low-density amorphous InGaZnO4 (5.24 g/cm³), O atom (neighbours Ga at 1.83 Å (which has 4 O), Zn at 2.03 Å (4 O), Zn at 2.03 Å (4 O), Zn at 2.22 Å (3 O); 2.85 Å from the defect) at interstitial H (charge -1; as H on metal; nearest metals Zn at 1.6 Å, Zn at 2.6 Å, Ga at 2.7 Å, Zn at 3.1 Å and In at 3.1 Å) / LAK ΔSCF on r2SCAN geometries (remark: not checked against measurements; a learned potential made the glass; usually not the lowest form at this charge; without the cell's charged background, about 0.2 eV higher per unit of positive charge) / O 1s core-level binding energy shift relative to the O average in the defect-free film: 0.18 eV